compound & symmetry & method & formation energy [eV/atom] \\
\hline
ScHfIr4Si2 & Amm2 & r2SCAN & -1.0 \\
triclinic Cu(C2SO4F3)2·4H2O & P-1 & r²SCAN+rVV10 & -1.2 \\
monoclinic Br6In2MnSn & P21/c & r²SCAN+U+rVV10 & -0.9 \\
Zr4CoSi & P4/mcc & r2SCAN & -0.4 \\